Formula & Symmetry & Case & Theory & Remark & Result \\
\hline
wurtzite gallium nitride & - & lithium-on-gallium substitution next to a tin-on-gallium substitution, charge -1, Cs symmetry, local vibrational mode: the 2nd highest of 9, mostly of atoms other than the defect's Li & PBEsol at r2SCAN's lattice & may lie within the host's longitudinal optical band & harmonic frequency ω 734 cm⁻¹ \\
hydroxyl-covered monoclinic ZrO2(-111) with a bridging OH density of 4.5 × 10¹⁴ cm⁻² & - & surface O atom (bonded to 3 Zr, and to Hf of the adsorbate; 0.6 Å below the adsorbate-free surface's top heavy atom) beside intact adsorbed HfBr4, coverage 0.75 per nm² & r2SCAN ΔSCF on r2SCAN+rVV10 geometries & its lab check passed, but had no case like this; a bond of the surface opens & O 1s BE (vs. E_vac of the adsorbate-free surface, one-point calibration to experiment) 534.97 eV; O 1s binding energy shift relative to the substrate peak 0.31 eV; initial-state term of ΔE_B(O 1s) relative to the substrate line 0.40 eV; ΔBE_final(O 1s) vs. substrate peak -0.09 eV \\
gaseous CoCp(CO)(py) & - & name: carbonyl(cyclopentadienyl)(pyridine)cobalt & ωB97M-V//ωB97X-D3(BJ) & not checked against measurements; a ground state's spin is unsure & vertical IP 6.04 eV; IP_ad 5.51 eV \\
α-alumina & No. 167 & calcium-on-aluminum substitution next to interstitial hydrogen, charge +2, spin 1, about C1 symmetry, nucleus: Al with 6 O at 1.80 to 2.12 Å, 5.85 Å from the atom with the most spin & DFT-HSE06 & - & atomic spin population (Voronoi partitioning) -0.006 electrons; integrated s spin density inside the atomic PAW sphere -0.003 electrons; l = 1 component of the spin population in the atom's PAW sphere -0.004 electrons; integrated d spin density inside the atomic PAW sphere -0.001 electrons \\